DFT results

cyclo[CH(CH3)CH2CH2CH2CH2] adsorbed on Rh(111) was studied in r2SCAN+rVV10//rev-vdW-DF2 (remark: the same calculation in rev-vdW-DF2 missed its lab check on binding energies; the slab's lower magnetic state isn't used), where its harmonic Gibbs free energy of adsorption at 10 Pa and 200 °C equals 0.21 eV, its harmonic Gibbs free energy of adsorption at 10 Pa and 300 °C equals 0.46 eV and its harmonic Gibbs free energy of adsorption at 10 Pa and 400 °C equals 0.71 eV.
an unsupported 5-cation-layer (110) slab cleaved from ferroelectric o-Hf₀.₅Zr₀.₅O₂ (Pca21) (polar axis along c, alternating Hf and Zr planes, clean surfaces) was studied in r2SCAN+rVV10 (remark: this method missed its lab check), where its percent change in the distance between cation planes 1 and 2 with respect to the bulk (counting from the side with the higher vacuum level) equals -8.1 %, its percent change in the distance between cation planes 2 and 3 with respect to the bulk (counting from the side with the higher vacuum level) equals 0.8 %, its percent change in the distance between cation planes 3 and 4 with respect to the bulk (counting from the side with the higher vacuum level) equals 5.9 % and its percent change in the distance between cation planes 4 and 5 with respect to the bulk (counting from the side with the higher vacuum level) equals -16.1 %.
Within RPBE ΔSCF on r2SCAN+rVV10 geometries, a surface Ru atom (bonded to O and 9 Ru, and to Cl of the adsorbate; 1.1 Å below the adsorbate-free surface's top heavy atom; one of 4 alike) beside reacted Si(nPr)Cl3 (split into C3H7ClSi (on O and Ru) and 2 × Cl (on Ru)) on Ru(0001) surface with a 1/4 ML p(2×2) oxygen adlayer in hcp hollow sites (adsorbed at a surface density of 0.99 × 10¹⁴ per cm²) (remark: its lab check passed, but had no case like this; other products may be lower) is found to have a Ru 3d5/2 binding energy (referenced to the Fermi level, calibrated to one measured line) of 280.08 eV and a Ru 3d5/2 CLS relative to the substrate component of 0.09 eV.
the ionizing electron–SiH(NCO) collision producing SiH + NCO⁺ + 2e in the gas phase was studied in CCSD(T)//ωB97X-D3(BJ) (remark: not checked against measurements), where its thermochemical threshold Eth(0 K) equals 16.38 eV.
the reaction AlCl₂* + CuI* → AlCl₂I* + Cu* on the Al-terminated θ-CuAl₂(001) surface was studied in r2SCAN+rVV10//rev-vdW-DF2 (remark: this method puts whole depositions too far uphill; the surface itself rearranges), where its energy change of the surface reaction, each species adsorbed on its own equals 0.14 eV.
Within PBE0-D3(BJ)//ωB97X-D3(BJ), the gas-phase dissociative ionization e⁻ + Ti(OEt)3 → Ti(OEt)2 + OEt⁺ (rearranged) + 2 e⁻ (remark: not checked against measurements) is found to have a thermochemical threshold Eth(0 K) of 10.84 eV.
Within r2SCAN+rVV10, an isolated HfO₂(101) slab of 4 cation layers cleaved from the bulk polar orthorhombic Pmn21 phase (orientation given for a 3.4 × 5.1 × 3.8 Å bulk cell, uncapped, face labels follow the film's initial, as-cut polarization) (remark: not checked against measurements) is found to have a polymorph energy of the bulk from which the slab was cut, measured from the monoclinic (P21/c) bulk of 109.9 meV per cation.
Within harmonic transition-state theory on rev-vdW-DF2, the reaction chd* → cyclo[CH2CHCHCHCHCH]* + H* on Si-terminated tetragonal MoSi2(112) (chd: 1,3-cyclohexadiene) (remark: this method missed its lab check on barriers) is found to have a log10(k1/s⁻¹), forward step, T = 200 °C of 0.3, a log10(k1/s⁻¹), forward step, T = 300 °C of 2.7, a log10(k1/s⁻¹), forward step, T = 400 °C of 4.4, a log10 of the reverse rate constant in s⁻¹ at 300 °C, per site at unit coverages of 2.9 and a log10 of the reaction probability per incident gas molecule at 300 °C of 0.0.
Within HSE06 on r2SCAN geometries, an O atom (bonded to 2 In and 1 Zn; 3.21 Å from the defect) at an O vacancy holding one H (charge +1; as H on metal; the missing O was bonded to 1 In and 2 Zn; nearest metals Zn at 1.8 Å, In at 2.0 Å, Zn at 3.0 Å, Zn at 3.1 Å and Ga at 3.1 Å) in In-Ga-Zn oxide (amorphous, 1:1:4 metal atomic ratio) (remark: such values missed their lab check; a learned potential made the glass) is found to have a ¹⁷O NMR quadrupolar coupling parameter C_Q of 6.54 MHz.
Within scalar-relativistic r2SCAN, the isolated neutral K–In diatomic system (unrestricted formalism, lowest electronic state obtained) is found to have a 2M_S at R = 0.25 Å of 0.00, a 2M_S at R = 0.3 Å of 0.00, a 2M_S at R = 0.35 Å of 0.00, a 2M_S at R = 0.4 Å of 0.00, a 2M_S at R = 0.45 Å of 2 and a 2M_S at R = 0.5 Å of 4.
a single Au atom adsorbed on a suspended 2H-MoS₂ monolayer was studied in dielectric-dependent range-separated hybrid r2SCAN, where its lowest-energy charge state for a mid-gap Fermi level equals 0.00 e, its most positive stable charge state equals 1 e and its lowest stable charge state equals -1 e.
An O atom (bonded to 2 In and 1 Zn; 2.84 Å from the defect) at an O vacancy (charge 0; the missing O was bonded to 2 In and 1 Ga; nearest metals Ga at 1.7 Å, In at 2.0 Å, In at 2.5 Å, Zn at 2.9 Å and In at 3.0 Å) in a-InGaZnO₄ obtained at a quenching rate of 270 K ps⁻¹ was studied in LAK on r2SCAN geometries (remark: such values missed their lab check; a learned potential made the glass), where its ¹⁷O NMR quadrupolar coupling parameter C_Q equals 4.64 MHz.
Within transition-state theory on HSE06-D3(BJ)//r2SCAN+rVV10, the reaction O-H* + InCp → O-In* + CpH (InCp = (cyclopentadienyl)indium) at a full inhibitor layer of (dimethylamino)trimethylsilane (bound by SiMe3(NMe2) + H* → SiC3H9* + C2H7N; 2.8 per nm²) on amorphous SiO2 with 4.1 OH per nm² (1.45 nm² cell, gas at 10 Pa) (remark: not checked against measurements; one patch of a glass that a learned potential made; the slab has a lower form; with estimated vibrations) is found to have an Arrhenius activation energy Ea with the adsorbed state as initial state, T = 250 °C of 1.45 eV, a log10 of the first-order rate constant for reaction of the adsorbed species, in s⁻¹, at 250 °C of -0.9, a base-10 logarithm of the reverse rate coefficient in s⁻¹ at 250 °C of 0.9 and a log10 of the fraction of impinging molecules that react at 250 °C of -13.4.
Within rev-vdW-DF2, an adlayer of atomic N on Mo/N-terminated β-Mo2N(001) (1.08 nm² surface supercell) is found to have an electron work function at a surface coverage of 16.7 nm⁻² of 7.92 eV and a layer-averaged Bader charge of the adsorbates at a surface density of 16.7 nm⁻² of -0.85 e.
Within r2SCAN+rVV10, a shorted capacitor of tetragonal (P4mm) BaTiO3 (001) between Al(001) electrodes (17 cation planes thick, ending in BaO, fcc Al strained to fit the film, abrupt single-domain model, at the interface that the polarization points toward) (remark: not checked against measurements; an electrode reconstructed) is found to have an O(film)–Al(electrode) contacts per unit interface area of 6.4 per nm², a shortest O(film)–Al(electrode) distance of 1.78 Å, a mean interfacial bond length between film O and electrode Al of 1.78 Å, a Ba(film)–Al(electrode) contacts per unit interface area of 31.8 per nm², a shortest Ba(film)–Al(electrode) distance of 3.32 Å and a mean interfacial bond length between film Ba and electrode Al of 3.57 Å.
[Cu(C₅H₇O₂)(H₂O)₄]⁺(aq) (octahedral, doublet, ligand bound by 2 carbonyl O; ligand, in any protonation state: acetylacetonate) was studied in B3LYP-D4/C-PCM with no outer waters, where its oxygen–hydrogen bond length for the most positive hydrogen equals 0.972 Å, its zero-point energy (ZPE) equals 544.1 kJ/mol and its CN(Cu) equals 6.
Platinum substituting for silicon (Pt_{Si}) in beta-Si₃N₄ (P6₃/m) (M_tot = 1 μ_B at q = -1, M_tot = 0 μ_B at q = -2) was studied in DD-r2SCAN (remark: the spin is unsure; a lower electronic state was found; such values missed their lab check), where its PL band width W(0 K) for electron capture by the -1 state equals 0.47 eV and its full width at half maximum of the emission band at 0 K for hole capture at charge -2 equals 0.50 eV.
Within r2SCAN-D4//ωB97X-D3(BJ), the gas-phase DI channel e⁻ + TiOBr₂ → 2e⁻ + TiOBr⁺ + Br (remark: not checked against measurements) is found to have a thermochemical threshold Eth(0 K) of 11.88 eV.
perovskite SrTiO3 with 4 Ca for Sr in 8 formula units (one quasi-random cell, (001) film at 0% biaxial strain, space group Pm) was studied in r2SCAN+rVV10 (remark: not checked against measurements; for one orientation of the dopants), where its mean bond distance around Sr equals 2.676 Å, its shortest Sr bond length equals 2.458 Å, its CN_eff(Sr) equals 10.3, its max. Sr displacement from ideal site equals 0.13 Å, its mean bond distance around Ca equals 2.511 Å and its shortest Ca bond length equals 2.370 Å.
Within a collision-limit estimate on ωB97M(2)//PBE0-D3(BJ), the gas-phase reaction RuCp(SiH3)(CO)2 → RuCp(CO)2 + SiH3 (remark: not checked against measurements) is found to have a log10 of an upper bound on the high-pressure rate constant in s⁻¹ at 200 °C of -16.7, a log10 of an upper bound on the high-pressure rate constant in s⁻¹ at 300 °C of -10.5 and a log10 of an upper bound on the high-pressure rate constant in s⁻¹ at 400 °C of -6.2.
Tetrakis(dimethylamido)hafnium adsorbed on a full inhibitor layer of ethanol (bound by EtOH + OH* → C2H5O* + H2O; 5.4 per nm²) on amorphous Al₂O₃ with 7.2 OH per 100 Å² of surface (1.11 nm² surface unit cell) was studied in r2SCAN+rVV10 (remark: not checked against measurements; one patch of a glass that a learned potential made; the slab has a lower form), where its molecular adsorption energy (negative if bound) equals -0.82 eV.
Within DFT-HSE06, free-standing hexagonal BN monolayer with one B atom replaced by Mo (remark: such sites, shapes and spins missed their lab check) is found to have a total magnetic moment (spin only) in charge state +1 of 2 Bohr magnetons, a dNN(Mo–N), q = +1 of 1.86 Å, a q_Bader(Mo), charge state +1 of 1.79 e, a total magnetic moment (spin only) in charge state 0 of 3 Bohr magnetons, a dNN(Mo–N), q = 0 of 1.94 Å and a q_Bader(Mo), charge state 0 of 1.49 e.
Within harmonic transition-state theory on optB88-vdW//rev-vdW-DF2, the reaction Mo((CH3)3CN)2(C2H5)Cl* → Mo((CH3)3CN)2Cl* + C2H5* on Mo(110) (remark: the same calculation in rev-vdW-DF2 missed its lab check on barriers; a bond is so stretched that an adsorbate may be little more than its pieces; an earlier saddle may be higher) is found to have a log10(k1/s⁻¹), forward step, T = 200 °C of 10.5, a log10(k1/s⁻¹), forward step, T = 300 °C of 10.8 and a log10(k1/s⁻¹), forward step, T = 400 °C of 11.1.
Within DFT-HSE06, a regular Si-O bond near the interface of SiO2 on the polar faces of GaN (1.3 Å into the amorphous SiO2 from interface 1, the Ga face, (0001), of GaN against SiO2, total charge 0, reaction: among the atoms of Si-O + H2, a step that breaks Ga-O and H-H and forms Ga-H and O-H) (remark: one path at one site in one model; a more direct path may be much lower; not checked against measurements) is found to have an energy of the transition state with respect to the neutral site plus free H₂ of 2.63 eV.
Au₂Pb (Fd-3m) (cell and coordinates from the r²SCAN meta-GGA) was studied in DFT-PBEsol, where its Fermi velocity averaged over the Fermi surface equals 5.66 ×10⁵ m/s.
[Co(CHO₂)(H₂O)₅]⁺(aq) (octahedral, quartet, ligand bound by 1 carboxyl O; ligand, in any protonation state: formate) was studied in ωB97M-V/SMD//B3LYP-D4 with no outer waters, where its highest occupied MO energy equals -10.114 eV, its E(LUMO) (may correspond to a diffuse state) equals 0.494 eV, its implicit-solvent free energy of solvation equals -356.3 kJ/mol and its dipole moment about the center of mass equals 11.93 D.
Phosphorus substituting for oxygen (P_{O}) in ZrO₂ (Pca2₁) (4a site, nearest neighbours 3 Zr + 1 O, d_avg = 2.23 Å) was studied in DD-RSH-CAM (remark: an unsure finite-size correction; this method missed its lab check), where its (3+/5+) defect level above the top of the valence band equals 3.32 eV and its (3+/5+) defect level below the bottom of the conduction band equals 3.14 eV.
Within r2SCAN-D4/SMD//B3LYP-D4, the process H₂O + Si(OH)₃(OP(O)(OH)₂) → H₃PO₄ + Si(OH)₄ in the aqueous phase (solutes in molecular (undissociated) form, 1 M in pure water, implicit solvation only) (remark: checked against only a few measurements) is found to have a ΔG of reaction (25 °C) of -8.4 kJ/mol.
A vacancy of Ga next to a vacancy of O in beta-Ga2O3 (C2/m) (charge 0, spin 1/2, on the Ga site with 4 O at a mean 1.84 Å and the O site with 3 Ga at a mean 1.91 Å, about Cs symmetry, nucleus: Ga with 4 O at 1.81 to 1.89 Å, 3.29 Å from the atom with the most spin, mean of 2 alike) was studied in PBEsol on HSE06 geometries (remark: the isotropic part lacks core polarization), where its A_iso(⁶⁹Ga) equals -3.59 MHz and its ⁶⁹Ga anisotropic hyperfine parameter b (A∥ = a + 2b) equals 0.38 MHz.
An O atom (bonded to 3 Ga; 2.50 Å from the defect) at an O vacancy holding one H (charge +1; as H on metal; the missing O was bonded to 1 In and 2 Ga; nearest metals Ga at 1.8 Å, In at 2.0 Å, Ga at 2.7 Å, Ga at 3.0 Å and In at 3.2 Å) in a-In-Ga-O (cation ratio In:Ga = 1:1) was studied in HSE06 on r2SCAN geometries (remark: such values missed their lab check; a learned potential made the glass), where its ¹⁷O NMR quadrupolar coupling parameter C_Q equals 5.04 MHz.
Within PBEsol on rescaled r2SCAN geometries, a freestanding 1.83-nm-thick (111)-oriented thin film of W (Im-3m) (20 monolayers) (remark: this method missed its lab check on elements' work functions) is found to have a workfunction ϕ of 4.25 eV.
Within DFT-PBEsol, ZrO₂ in the tetragonal P42/nmc structure with Zn replacing 3.12% of the cations, charge-balanced by vacancies on 1.56% of the O sites (cell and ions relaxed to zero stress, single Zr₃₁ZnO₆₃ SQS cell) (remark: not checked against measurements) is found to have an average ion-clamped dielectric constant ε∞ of 5.53.